- LaCoNiP2 (space group I-4m2): HSE06 elastic tensor component C13 76.61 GPa, elastic tensor component C33 120.5 GPa, elastic tensor component C44 69.33 GPa, maximum site-projected spin moment 1.756 μB, ν_H 0.236, longitudinal wave velocity of the polycrystalline aggregate 5.446 km s⁻¹
- Sc3InN4 (space group Pm-3m), ε = -3% along [111], all other strain components zero: mBJ calculated direct band gap 1.531 eV
- BaGeN (space group R-3m): HSE12s N(E) within ~0.2 eV of E_F 0.921 states/eV per atom
- SnHfO3 (space group R3m): BLYP lowest optical-branch frequency at the BZ center (negative for an imaginary mode) 107.0 cm-1
- Zr4C3O (space group Cmmm): GGA-PBEsol Debye temperature (elastic) 689.4 K
- RbWF6 (space group R-3): PET-OMat-S (machine-learned potential) Hill-averaged shear modulus G_H 6.47 GPa, polycrystalline Young's modulus (Hill) 16.98 GPa, elastic tensor component C11 29.62 GPa, elastic tensor component C12 12.87 GPa, elastic tensor component C13 6.89 GPa, elastic tensor component C33 25.10 GPa
- PdNiSi (space group P4/nmm), same cell size and shape as PdNiGe: BEEF-vdW N(E) within ~0.2 eV of E_F 0.181 states/eV per atom
- Ca3NiAl3Si2 (space group P-62m): HSE06 calculated energy band gap 0.00 eV
- ZrSn2S3Se3 (space group P3m1): r2SCAN+D3(BJ) calculated direct band gap 1.550 eV
- In2GeS (space group I-42d): LDA volume 26.5 Å³ per atom
- LaCN2I (space group P2_1/m): r²SCAN (remark: doubtful: two programs disagree under PBEsol) effective mass of electrons 1.79 mₑ
- B2NAs (space group P-4m2): HSE06 calculated energy band gap 0.68 eV